Calculated properties

r²SCAN+U run on MgV4O8F4 (P1) finished: energy above the ground-state hull = 94 meV atom⁻¹, crystallographic density D_x = 3.40 g/cm^3
r²SCAN run on orthorhombic F1 O4 P1 Pu1 (Pnma) finished: energy above the ground-state hull = 0.0 meV atom⁻¹, cohesive energy = 5.79 eV/atom, crystallographic density D_x = 6.29 g/cm^3, formation energy with SOC = -3.112 eV/atom
r²SCAN+U run on cubic manganese(II) fluoride (Fm-3m) finished: energy above the ground-state hull = 27 meV atom⁻¹, crystallographic density D_x = 4.46 g/cm^3; vs measured: MnF2 (P42/mnm): density 3.98 g/cm³ (given as specific gravity)
r²SCAN+rVV10 run on rhombohedral Cl6 K3 Lu1 (R-3) finished: energy above the ground-state hull = 25 meV atom⁻¹, cohesive energy = 3.98 eV/atom, crystallographic density D_x = 2.72 g/cm^3